| compound | system | method | remark | result |
|---|---|---|---|---|
| free-standing (100) slab of nonpolar orthorhombic (Pbcn) ZrO2 with 6 cation layers | Miller indices referred to a 5.0 × 5.6 × 5.2 Å cell, 2 H2O adsorbed per 29 Å² surface cell on each side | HSE06 on r2SCAN+rVV10 geometries | the same calculation in r2SCAN+rVV10 missed its lab check; the Pbcn crystal isn't quite a minimum | surface energy (mean of both faces, relative to the crystal and free H2O at 0 K) 0.02 J/m2; energy change from the bare film (per H2O taken up, negative if favorable) -1.845 eV |
| a free-standing (111) film of 3 cation layers cut from polar orthorhombic (Pca21) HfO2 | polar axis c, with 1 × (OH⁻ added on the positive face and H⁺ added on the negative face) per 45 Å² cell | r2SCAN+rVV10 | not checked against measurements | surface energy (mean of both faces, relative to the crystal and free H2O at 0 K) 1.28 J/m2; energy relative to the bulk monoclinic (P21/c) phase and free H2O at 0 K 644.8 meV per cation; energy of the crystal that it was cut from relative to the bulk monoclinic (P21/c) phase 44.8 meV per cation; energy change from the bare film (per pair of charges put on the faces, taking up H2O, negative if favorable) -2.215 eV |
| free-standing (111) slab of polar orthorhombic (Pca21) Hf0.5Zr0.5O2 with 4 cation layers | polarization along the c axis, alternating Hf/Zr layers, per 45 Å² surface cell: 4 adsorbed H2O per side, 1 H⁺ moved from the positive to the negative side | r2SCAN on r2SCAN+rVV10 geometries | not checked against measurements | surface energy (mean of both faces, relative to the crystal and free H2O at 0 K) -0.32 J/m2; energy relative to the bulk monoclinic (P21/c) phase and free H2O at 0 K -59.1 meV per cation; energy of the crystal that it was cut from relative to the bulk monoclinic (P21/c) phase 54.6 meV per cation; energy change from the bare film (per cell, taking up H2O, negative if favorable) -9.662 eV |